1. MgIr2In in P4/mmm: TPSS electronic DOS in a window of about ±0.2 eV centered on the Fermi energy 0.295 states/eV per atom, mean Fermi speed 8.328 10⁵ m/s
2. Y3LuCo4 in Cm, at 2.5 GPa: PBEsol electronic DOS in a window of about ±0.2 eV centered on the Fermi energy 0.885 states/eV per atom
3. Ta2NbPt in P4/mmm: r2SCAN electronic DOS in a window of about ±0.2 eV centered on the Fermi energy 0.856 states/eV per atom, mean Fermi speed 3.454 10⁵ m/s
4. Nb5Ag in Cmmm: LDA electronic DOS in a window of about ±0.2 eV centered on the Fermi energy 0.984 states/eV per atom
5. Hf₂NbSi in #123: HISS electronic DOS in a window of about ±0.2 eV centered on the Fermi energy 0.504 states/eV per atom, mean Fermi speed 4.479 10⁵ m/s
6. titanium aluminide in #227: HSE06 electronic DOS in a window of about ±0.2 eV centered on the Fermi energy 0.583 states/eV per atom, near-EF spin polarization -38.15 %, largest on-site spin moment 1.540 μB
7. TaNb₃ in #129: PBEsol electronic DOS in a window of about ±0.2 eV centered on the Fermi energy 1.450 states/eV per atom
8. scandium disilicide in #11, with the lattice vectors of TiSi₂: r2SCAN electronic DOS in a window of about ±0.2 eV centered on the Fermi energy 0.313 states/eV per atom
9. Ir₂Ni₄In₂BC in #139: HISS electronic DOS in a window of about ±0.2 eV centered on the Fermi energy 0.327 states/eV per atom
10. TiZr2MoN4 in P3m1: HSE06 electronic DOS in a window of about ±0.2 eV centered on the Fermi energy 0.238 states/eV per atom, near-EF spin polarization -4.15 %, largest on-site spin moment 0.466 μB
11. Y₂CuZnBi₂O₂ in #115: BEEF-vdW electronic DOS in a window of about ±0.2 eV centered on the Fermi energy 0.154 states/eV per atom
12. TiMo₂Ru in #71, with the lattice vectors of TiV₂Ru: PBEsol electronic DOS in a window of about ±0.2 eV centered on the Fermi energy 0.609 states/eV per atom, mean Fermi speed 6.085 10⁵ m/s, Drude ħω_p (rms average over x, y and z) 7.084 eV, product of resistivity and electron mean free path, averaged over directions 6.844 10⁻¹⁶ Ω m²
13. In₃IrAu₂ in #123: rMS-RPBEl electronic DOS in a window of about ±0.2 eV centered on the Fermi energy 0.364 states/eV per atom
14. ZrNiCuSi₂ in #119: r2SCAN+rVV10 electronic DOS in a window of about ±0.2 eV centered on the Fermi energy 0.261 states/eV per atom
15. Ba₃MgO in #221, (001) plane strained biaxially by +2%, remaining dimensions unchanged: r2SCAN electronic DOS in a window of about ±0.2 eV centered on the Fermi energy 0.915 states/eV per atom, strain energy 4.886 meV/atom, ⟨σ∥⟩ (tension positive) 1.053 GPa
16. Nb₂VRh in #123: LDA electronic DOS in a window of about ±0.2 eV centered on the Fermi energy 0.908 states/eV per atom, mean Fermi speed 2.902 10⁵ m/s
17. W₂CoCu in #25, with the lattice vectors of W₂CoPt: PBEsol electronic DOS in a window of about ±0.2 eV centered on the Fermi energy 0.833 states/eV per atom, mean Fermi speed 3.201 10⁵ m/s, Drude ħω_p (rms average over x, y and z) 4.573 eV, product of resistivity and electron mean free path, averaged over directions 9.089 10⁻¹⁶ Ω m²
18. ZrNbV4 in F-43m, +1% uniaxial strain along [111]: rVV10 electronic DOS in a window of about ±0.2 eV centered on the Fermi energy 1.797 states/eV per atom
19. AuCu3-type lanthanum tristannide: WC+SOC (remark: doubtful) electronic DOS in a window of about ±0.2 eV centered on the Fermi energy 0.629 states/eV per atom
20. Ca₂Sn₃Al in #8: HSE12 electronic DOS in a window of about ±0.2 eV centered on the Fermi energy 0.367 states/eV per atom
21. Ca₂Co₃Cu in #166, with the lattice vectors of Ca₂Co₃Au: r2SCAN electronic DOS in a window of about ±0.2 eV centered on the Fermi energy 0.583 states/eV per atom, near-EF spin polarization -44.51 %, largest on-site spin moment 1.693 μB
22. Ti₅Ru in #65: SG4 electronic DOS in a window of about ±0.2 eV centered on the Fermi energy 1.270 states/eV per atom
23. Cu₃S₂ in #155, with the lattice vectors of Pd₃S₂: HISS electronic DOS in a window of about ±0.2 eV centered on the Fermi energy 0.776 states/eV per atom
24. CaZn₃Ge in #107: vdW-DF-cx electronic DOS in a window of about ±0.2 eV centered on the Fermi energy 0.277 states/eV per atom